CH3NH2 on Mo(111) by rev-vdW-DF2 (remark: this method missed its lab check) -> ΔE_ads (negative for stable adsorption) -1.26 eV, formation energy (gas-phase references: CH4, NH3, H2) -0.22 eV
gas-phase reaction [BCl2(NMe2)]2 → 2 BCl2(NMe2) by ωB97M(2)//PBE0-D3(BJ) (remark: not checked against measurements) -> heat of dissociation at 298 K 71.2 kJ/mol
near-interfacial H_i defect in an a-Al2O3/a-In3GaZn2O8 stack, 6.8 Å from interface 2 in a-In3GaZn2O8, bonded to 1 O for q = +1 and to 1 In + 1 Zn for q = -1 by r2SCAN (remark: one site in one model; one charge is only metastable; the same calculation in HSE06 missed its lab check) -> Fermi level above the amorphous In3GaZn2O8 VBM at which charge states +1 and -1 have equal formation energy 2.54 eV
Al3Sc intermetallic [#221], vacancy-assisted Na migration, replacing aluminum, paired with a vacancy on the Al sublattice, rich limits from elemental solids or vacancy formation energy falling to zero, secondary compounds ignored by PBEsol on r2SCAN geometries (remark: the same calculation in r2SCAN missed its lab check; diffusion in real samples may be far faster) -> activation energy of diffusion with equilibrium vacancies, Al-rich 2.56 eV, activation energy of diffusion with equilibrium vacancies, Sc-rich 1.93 eV
Ruddlesden-Popper Ba2ZrO4, stress-free, space group P42/ncm, the ideal Ruddlesden-Popper cell's axes a ≤ b, single domain at 0 K and fixed strain by LDA (remark: not checked against measurements; functionals give different space groups) -> ε_r along b between E = −1 and +1 MV/cm 46.9, change in polarization along b on applying 1 MV/cm 4.06 μC/cm2, energy stored per unit volume in a 1 MV/cm field parallel to b 2.02 J/cm³
amorphous mixed oxide of indium, gallium and zinc in the atomic proportions 10:1:1, In atom (bonded to 5 O; to 6 O without the defect; 2.62 Å from the defect) at an O vacancy holding two H (charge +2; as one H on metal and a hydroxyl; the missing O was bonded to 3 In and 1 Zn; nearest metals In at 1.9 Å, In at 2.3 Å, Zn at 2.6 Å, In at 2.8 Å and In at 3.4 Å) by HSE06 on r2SCAN geometries (remark: such values missed their lab check, which had only other elements; a learned potential made the glass) -> indium-115 quadrupolar coupling C_Q 326 MHz
Mn at the coincidence interface of Rh(111) with Si-terminated 3C-SiC(111), substituting on the most compressed Rh site, one solute atom per 0.75 nm², matched at 4:3 surface cells, rotated by 30°, SiC strained by 0.7% and 0.7% by r2SCAN (remark: not checked against measurements; an idealized interface, with no sites tried inside the SiC) -> energy change on moving the solute from a substitutional site in bulk Rh to the segregation site -0.08 eV
low-density non-crystalline InGaZnO4 (mass density 5.53 g/cm³), Ga atom (bonded to 4 O; 3.50 Å from the defect) at an O vacancy holding two H (charge 0; as two H on metals; the missing O was bonded to 1 In and 2 Ga; nearest metals Ga at 1.6 Å, In at 2.2 Å, Ga at 2.5 Å, Zn at 2.9 Å and Ga at 3.6 Å) by r2SCAN (remark: not checked against measurements; a learned potential made the glass; with the core hole its sign may differ) -> initial-state ΔBE(Ga 1s) vs. the Ga mean in the defect-free film -0.20 eV, initial-state ΔBE(Ga 1s) vs. the same atom without the defect 0.10 eV
H⁻ production by DEA to gas-phase CH2ClBr with CHClBr as the neutral fragment by CCSD(T)//ωB97X-D3(BJ) (remark: not checked against measurements) -> thermochemical onset at 0 K 3.38 eV
α-quartz SiO2 [P3221], interstitial N, charge 0, C1 symmetry by r2SCAN -> bond length r(N–O) in the defect centre 1.317 Å, net spin magnetic moment 1 Bohr magnetons
otherwise H-terminated Si(110), band of the Si-H stretch of SiH bonded to three Si (3 modes per cell) at the reacting site before the step SiH2Cl* → SiH* + HCl(g) (at two bonded surface atoms (Si-SiH2Cl and Si-H)), cell area 1.3 nm² by PBEsol -> average length of the stretching bonds 1.509 Å
cubic BAs [#216], Ga replacing B, defect conc. 1E20/cm³, charge 0 by PBEsol (partly with r2SCAN force constants) + T-matrix and Boltzmann transport (remark: the same calculation in r2SCAN missed its lab check) -> phononic thermal conductivity k_ph at 200 K 236 W m⁻¹ K⁻¹, phononic thermal conductivity k_ph at 400 K 147 W m⁻¹ K⁻¹, phononic thermal conductivity k_ph at 600 K 112 W m⁻¹ K⁻¹
one ruthenium atom on an unsupported 1H-MoSe2 monolayer with two neighbouring columns of selenium removed by r2SCAN+rVV10 (remark: not checked against measurements; a trap on the path costs more to leave; leaving the opening costs more) -> ΔE‡ for passage through the sheet, relative to the landing site 0.82 eV
GaN [F-43m], In on Ga's site at the intrinsic stacking fault on (111), charge 0 by r2SCAN (remark: not checked against measurements) -> E_seg at the site nearest the fault plane, negative for binding -0.010 eV, E_seg at the most stable site near the fault, negative for binding -0.011 eV, change in fault energy per 1% of sites, estimated for a dilute random solid solution -0.6 mJ/m²
SiF3I(ads) → SiF3(ads) + I(ads) on Si-terminated RhSi(011) (MnP type, axes b < a < c) by optB88-vdW//rev-vdW-DF2 (remark: not checked against measurements) -> reaction energy with each species adsorbed separately -1.33 eV
the reaction Ru(CH3)Cl(CO)3* → RuCl(CO)3* + CH3* on Ru(0001) by harmonic transition-state theory on r2SCAN+rVV10//rev-vdW-DF2 (remark: the same calculation in rev-vdW-DF2 missed its lab check on barriers; no saddle, as the path falls straight to the products) -> log10 of the rate constant of the forward reaction in s⁻¹ at 200 °C 10.7, log10 of the rate constant of the forward reaction in s⁻¹ at 300 °C 11.0, log10 of the rate constant of the forward reaction in s⁻¹ at 400 °C 11.2, log10(k_rev/s⁻¹) at 300 °C, per site at unit coverages 2.9
layered hexagonal (held flat) ZnO with uncompensated vacancies on 4.17% of the O sites, no applied stress or strain, modeled with a Zn48O46 cell by r2SCAN+rVV10 (remark: not checked against measurements) -> unit-cell parameter a 3.384 Å, lattice parameter c 4.461 Å
the gas-phase reaction cyclo[CH(SiH3)CHCHCHCH] → Cp + SiH3 by RPBE//PBE0-D3(BJ) -> reaction enthalpy Δ_rH at T = 298 K 248.8 kJ/mol
Cl on O's site in amorphous In-Ga-Zn oxide (In:Ga:Zn = 3:1:1), at an O site originally bonded to Zn at 2.00 Å, Zn at 2.06 Å, In at 2.12 Å, In at 2.21 Å, Fermi level at the conduction band minimum, against ½Cl2 and ½O2 by HSE06 (remark: a learned potential made the glass; not checked against measurements; one site in one model) -> energy of formation for charge state +1 1.47 eV
bare NiSi(010), in the setting Pnma, whose b is the shortest axis, F atom (in CF2; bonded to C; one of 2 alike) of reacted CF3 (split into CF2 (on Si) and F (on Si)), coverage 0.89 per nm² by r2SCAN ΔSCF on r2SCAN+rVV10 geometries (remark: not checked against measurements; the thin slab distorts; the surface is metastable, as it has a lower form; other products may be lower) -> F 1s binding energy plus the adsorbate-free surface's work function minus the 1s binding energy of F bonded to H in gaseous HF -3.69 eV, ΔBE_initial(F 1s) vs. F bonded to H in HF(g), with Φ of the adsorbate-free surface added 0.74 eV, final-state relaxation contribution to the F 1s chemical shift from fluorine bonded to hydrogen in the free HF molecule, vacuum-referenced by adding the adsorbate-free surface's work function -4.43 eV
m-WO3(001), clean surface, etch step NF3(g) → 2 F (each on 1 W) + NF (on 1 O) (NF3 breaking its N-F bond), 1.08 nm² surface cell by RPBE//r2SCAN+rVV10 (remark: not checked against measurements) -> E_a from the adsorbed state 0.81 eV, apparent activation barrier relative to the separated reactants 1.14 eV, reverse barrier 1.94 eV, effective barrier, defined as the largest rise from any state to a later state 1.14 eV
amorphous In-Ga oxide (In:Ga = 2:1), In atom (bonded to 5 O at 2.05 to 2.60 Å), defect-free, quenched sample 2 by HSE06 on r2SCAN geometries (remark: such values missed their lab check, which had only other elements; a learned potential made the glass) -> indium-115 quadrupolar coupling C_Q 193 MHz
amorphous In-Ga-Zn oxide (In:Ga:Zn = 4:1:1), O atom (bonded to 2 In and 2 Ga; to 1 In, 2 Ga and 1 Zn without the defect; 2.62 Å from the defect) at interstitial H (charge -1; as H on metal; nearest metals Zn at 1.7 Å, Ga at 1.7 Å, Zn at 2.3 Å, Zn at 2.7 Å and Ga at 3.1 Å) by r2SCAN (remark: such values missed their lab check; a learned potential made the glass; usually not the lowest form at this charge) -> C_Q(¹⁷O) 3.04 MHz, electric-field-gradient (EFG) asymmetry η 0.85
α-Al2O3 [#167], vacancy–Cl defect pair (V_Al–Cl_O), charge +1, spin 1/2, about C1 symmetry, nucleus: Al with 6 O at 1.82 to 2.01 Å, 1.88 Å from the atom with the most spin by r2SCAN on HSE06 geometries (remark: the ground state is unsure) -> ²⁷Al C_Q -2.43 MHz, net unpaired spin inside the atomic Voronoi polyhedron -0.002 electrons
gaseous AlH(N(CH3)2)2 by PBE0-D3(BJ) -> d(Al-N), central atom to ligand 1.776 Å, d(Al-H), central atom to ligand 1.579 Å, IAO atomic charge at the Al centre 1.00 e, Q_Bader(Al), central atom 2.35 e
metathesis reaction RhF6 + AlCl3 → RhClF5 + AlCl2F in the gas phase by ωB97M-V//ωB97X-D3(BJ) (remark: not checked against measurements; a lower saddle may exist) -> transition-state enthalpy at 298 K (relative to the separated reactants, quartet path, step 2 of 2) -166.6 kJ/mol
the gas-phase dissociation InMe2(CH2Ph) → InMe2 + CH2Ph by r2SCAN-D4//ωB97X-D3(BJ) (remark: not checked against measurements) -> dissociation energy at 0 K 1.96 eV
amorphous In-Zn oxide (In:Zn = 1:1), metal atom (of those within 4 Å) whose 1s level changes most at interstitial H (charge +1) by HSE06 ΔSCF on r2SCAN geometries (remark: not checked against measurements; a learned potential made the glass; some sites aren't minima in HSE06; some sites include a lasting rearrangement of the glass) -> 1σ spread of the Zn 2p core-level binding-energy shift over 7 sites where that atom is Zn 0.31 eV
zinc-blende GaAs [#216], W replacing Ga, 300 K, defect conc. 1E20/cm3, q = +1, 2 unpaired e⁻, relaxation-time approx., excl. free-carrier scattering by PBEsol (partly with r2SCAN force constants) + T-matrix and Boltzmann transport (remark: the same calculation in r2SCAN missed its lab check on dopants that give free carriers; the defect's scattering is probably a little low; leaves out scattering by the defect's spin or reorientation) -> upper cutoff frequency for 50% of the cumulative phonon thermal conductivity 1.3 THz, phonon mean free path ℓ at which the normalised accumulated κ is 50% 190 nm
gaseous PbOCl, name: chlorooxolead by ωB97X-D3(BJ) -> vibrational wavenumber in the harmonic approximation (mode 1 out of 3, lowest first) 120 1/cm, vibrational wavenumber in the harmonic approximation (mode 2 out of 3, lowest first) 332 1/cm, vibrational wavenumber in the harmonic approximation (mode 3 out of 3, lowest first) 534 1/cm
rocksalt-structured GaN with 25% of its cation sites taken by Mg and 25% by Si, zero stress, one Ga24Mg12Si12N48 special quasirandom structure (SQS) by r2SCAN+rVV10 (remark: this method missed its lab check) -> energy difference from the wurtzite phase, E − E_wurtzite 593.3 meV per formula unit
an adlayer of atomic C on Al-terminated γ-TiAl(110), 1.37 nm² cell by RPBE//rev-vdW-DF2 (remark: not checked against measurements; the surface itself rearranges; lies above a mixture of thinner and denser layers in rev-vdW-DF2) -> ΔE_f per adsorbate at 4.4 nm^-2 vs. CH4(g) and H2(g), mean 1.81 eV, ΔE_f per adsorbate at 6.6 nm^-2 vs. CH4(g) and H2(g), mean 1.83 eV